DFT results

Crystal	Space group	Method	Longitudinal wave speed cL in a polycrystal [km/s]	S-wave velocity of the polycrystalline material [km/s]	θD^el [K]
ordered Mo1.5W1.5Pt	C2	HSE06	5.162	2.539	340.5
Sn3PbGe8	Cm	r2SCAN	4.174	2.447	268.9
TiTaNbIr	F-43m	PET-MAD-S 1.6 (machine-learned potential)	4.466	2.255	296.8
ordered Ta0.75Nb0.25Pd2	C2/m	PBEsol	5.071	2.548	343.0